Calculated properties

Calculations on SrPtAuAl5 (Imm2) with r²SCAN yield an absorption of a small sphere in water (400 to 700 nm) of 13 μm²/μm³ and an absorption of a small sphere in water (700 to 1350 nm) of 5.7 μm²/μm³. Calculations on Sc4Pd2CuAu (R-3m) with r²SCAN yield an absorption of a small sphere in water (400 to 700 nm) of 29 μm²/μm³ and an absorption of a small sphere in water (700 to 1350 nm) of 7.3 μm²/μm³. With r²SCAN, we obtain for HfMgSc$_2$N (P4/mmm, tetragonal) an absorption of a small sphere in water (400 to 700 nm) of 17 μm²/μm³ and an absorption of a small sphere in water (700 to 1350 nm) of 5.6 μm²/μm³. Calculations on ZnPdRhZr (I$\bar{4}$m2, tetragonal) with r²SCAN yield an absorption of a small sphere in water (400 to 700 nm) of 13 μm²/μm³ and an absorption of a small sphere in water (700 to 1350 nm) of 5.0 μm²/μm³. Calculations on Al$_4$GaPt$_3$Sr$_2$ (P$\bar{4}$m2, tetragonal) with r²SCAN yield an absorption of a small sphere in water (400 to 700 nm) of 27 μm²/μm³ and an absorption of a small sphere in water (700 to 1350 nm) of 4.8 μm²/μm³. Calculations on InSc$_3$O (Pm$\bar{3}$m, cubic) with r²SCAN yield an absorption of a small sphere in water (400 to 700 nm) of 17 μm²/μm³ and an absorption of a small sphere in water (700 to 1350 nm) of 4.2 μm²/μm³. Calculations on Sr2CuAsP (Pmmn) with r2SCAN+rVV10 yield an absorption of a small sphere in water (400 to 700 nm) of 12 μm²/μm³ and an absorption of a small sphere in water (700 to 1350 nm) of 9.8 μm²/μm³. Calculations on Al$_3$ZnCu$_{12}$ (P4/mmm, tetragonal) with r²SCAN yield an absorption of a small sphere in water (400 to 700 nm) of 25 μm²/μm³ and an absorption of a small sphere in water (700 to 1350 nm) of 0.79 μm²/μm³. With r²SCAN, we obtain for In$_4$ScSrO$_8$ (R3m, rhombohedral) an absorption of a small sphere in water (400 to 700 nm) of 4.5 μm²/μm³ and an absorption of a small sphere in water (700 to 1350 nm) of 9.6 μm²/μm³. Calculations on IrCoWV (Pmmm, orthorhombic) with r²SCAN yield an absorption of a small sphere in water (400 to 700 nm) of 8.5 μm²/μm³ and an absorption of a small sphere in water (700 to 1350 nm) of 3.4 μm²/μm³. With r²SCAN, we obtain for Sn$_2$Zn$_4$La$_3$ (C2/m, monoclinic) an absorption of a small sphere in water (400 to 700 nm) of 17 μm²/μm³ and an absorption of a small sphere in water (700 to 1350 nm) of 5.2 μm²/μm³. Calculations on ZrSc$_2$N (Immm, orthorhombic) with r²SCAN yield an absorption of a small sphere in water (400 to 700 nm) of 26 μm²/μm³ and an absorption of a small sphere in water (700 to 1350 nm) of 6.8 μm²/μm³. With r²SCAN, we obtain for Sc$_6$CuSe$_5$ (C2/m, monoclinic) an absorption of a small sphere in water (400 to 700 nm) of 24 μm²/μm³ and an absorption of a small sphere in water (700 to 1350 nm) of 9.7 μm²/μm³. Calculations on PtNi$_2$Se$_4$ (Fd$\bar{3}$m, cubic) with r²SCAN yield an absorption of a small sphere in water (400 to 700 nm) of 20 μm²/μm³ and an absorption of a small sphere in water (700 to 1350 nm) of 5.3 μm²/μm³. With r²SCAN, we obtain for Sn$_3$AuIr$_4$La$_2$ (P$\bar{4}$m2, tetragonal) an absorption of a small sphere in water (400 to 700 nm) of 16 μm²/μm³ and an absorption of a small sphere in water (700 to 1350 nm) of 4.9 μm²/μm³. Calculations on InPd$_3$Sr$_2$ (R$\bar{3}$m, rhombohedral) with r²SCAN yield an absorption of a small sphere in water (400 to 700 nm) of 28 μm²/μm³ and an absorption of a small sphere in water (700 to 1350 nm) of 4.9 μm²/μm³. Calculations on Al$_4$Ag$_5$ (I4/mmm, tetragonal) with r²SCAN yield an absorption of a small sphere in water (400 to 700 nm) of 13 μm²/μm³ and an absorption of a small sphere in water (700 to 1350 nm) of 2.5 μm²/μm³. With r²SCAN, we obtain for Ag$_4$MgSr (F$\bar{4}$3m, cubic) an absorption of a small sphere in water (400 to 700 nm) of 34 μm²/μm³ and an absorption of a small sphere in water (700 to 1350 nm) of 3.9 μm²/μm³. Calculations on Sn$_7$Co$_3$ (Im$\bar{3}$m, cubic) with r²SCAN yield an absorption of a small sphere in water (400 to 700 nm) of 8.1 μm²/μm³ and an absorption of a small sphere in water (700 to 1350 nm) of 3.2 μm²/μm³. With r²SCAN, we obtain for Ag$_4$Mg$_2$La (I4/mmm, tetragonal) an absorption of a small sphere in water (400 to 700 nm) of 25 μm²/μm³ and an absorption of a small sphere in water (700 to 1350 nm) of 4.7 μm²/μm³. With r²SCAN, we obtain for Ba2Mg15Ag2 (R-3m) an absorption of a small sphere in water (400 to 700 nm) of 15 μm²/μm³ and an absorption of a small sphere in water (700 to 1350 nm) of 3.7 μm²/μm³. With r²SCAN, we obtain for AuIrBa$_2$C (P4/mmm, tetragonal) an absorption of a small sphere in water (400 to 700 nm) of 25 μm²/μm³ and an absorption of a small sphere in water (700 to 1350 nm) of 7.3 μm²/μm³. Calculations on Pu2C3-type thorium sesquicarbide with r²SCAN yield an absorption of a small sphere in water (400 to 700 nm) of 16 μm²/μm³ and an absorption of a small sphere in water (700 to 1350 nm) of 6.6 μm²/μm³. With r²SCAN, we obtain for CuZr$_2$ (C2/m, monoclinic) an absorption of a small sphere in water (400 to 700 nm) of 15 μm²/μm³ and an absorption of a small sphere in water (700 to 1350 nm) of 3.9 μm²/μm³. Calculations on MoV$_6$ (R$\bar{3}$, rhombohedral) with r²SCAN yield an absorption of a small sphere in water (400 to 700 nm) of 11 μm²/μm³ and an absorption of a small sphere in water (700 to 1350 nm) of 5.2 μm²/μm³. With r²SCAN, we obtain for GaCu$_2$Y (P6$_3$/mmc, hexagonal) an absorption of a small sphere in water (400 to 700 nm) of 20 μm²/μm³ and an absorption of a small sphere in water (700 to 1350 nm) of 9.9 μm²/μm³. With r²SCAN, we obtain for Al$_4$PtNiCo$_2$ (R$\bar{3}$m, rhombohedral) an absorption of a small sphere in water (400 to 700 nm) of 16 μm²/μm³ and an absorption of a small sphere in water (700 to 1350 nm) of 11 μm²/μm³. With r2SCAN+rVV10, we obtain for BaPd2Sb2 (P21/m) an absorption of a small sphere in water (400 to 700 nm) of 27 μm²/μm³ and an absorption of a small sphere in water (700 to 1350 nm) of 7.6 μm²/μm³. With r²SCAN, we obtain for Pd6AlTe (P4/mmm) an absorption of a small sphere in water (400 to 700 nm) of 13 μm²/μm³ and an absorption of a small sphere in water (700 to 1350 nm) of 3.5 μm²/μm³. Calculations on InZr$_2$S (R3m, rhombohedral) with r²SCAN yield an absorption of a small sphere in water (400 to 700 nm) of 14 μm²/μm³ and an absorption of a small sphere in water (700 to 1350 nm) of 4.5 μm²/μm³. Calculations on Zn$_4$La$_2$Ge$_3$Si (P$\bar{4}$m2, tetragonal) with r²SCAN yield an absorption of a small sphere in water (400 to 700 nm) of 11 μm²/μm³ and an absorption of a small sphere in water (700 to 1350 nm) of 4.2 μm²/μm³. With r²SCAN, we obtain for GaInZn$_2$Rh$_4$ (P4/mmm, tetragonal) an absorption of a small sphere in water (400 to 700 nm) of 18 μm²/μm³ and an absorption of a small sphere in water (700 to 1350 nm) of 7.5 μm²/μm³.